We ran transition-state theory on r²SCAN+rVV10 (no better than guessing on published processes) on the initial uptake of tetrakis(tert-butoxo)hafnium after the inhibitor bis(dimethylamino)dimethylsilane (100 Pa; a layer with a one-molecule gap in each cell wherever it stays) on bare Cu(111) versus amorphous SiO2 with 4.1 OH per nm² (precursor at 10 Pa) (remark: this method missed its lab check on sticking probabilities; first steps on ideal surfaces, not a film's selectivity; one patch of a glass that a learned potential made; the slab has a lower form; this approach missed its lab check on selectivity; uptake on SiO2 may be too high) and found that its log10[uptake rate on Cu(111) / uptake rate on SiO2] at 150 °C is 4.0 and its log10[uptake rate on Cu(111) / uptake rate on SiO2] at 250 °C is 4.0.